r2SCAN meta-GGA gives rhombohedral SrAg4Sb2 in R-3m, No. 166 a density of states N(E) averaged over approximately E_F ± 0.2 eV of 0.131 states/eV per atom.
GGA-PBEsol predicts that Cu3Au-type PtCu3 has a density of states N(E) averaged over approximately E_F ± 0.2 eV of 0.444 states/eV per atom.